## Fe5Co6Si [Immm], (001) surface, 17.7 Å film
HSE12s results
WF: 4.89 eV

## S5Sn4 [I4/m, no. 87]
r2SCAN results
lattice parameter a: 8.884 Å
c: 5.587 Å
ρ: 4.784 g/cc
mean nearest-neighbour (NN) spacing: 2.686 Å
average bond length from S to its 4 closest atoms: 2.773 Å

## In4PAsSb2 [I-42m], Sn substituting for In, 1 in 16
r2SCAN results
calculated energy separation between the highest filled and lowest empty states: 0.000 eV

## Hf4CN3 [P4/mmm]
SevenNet-0 (machine-learned potential) results
cell volume per atom: 11.9 Å3/atom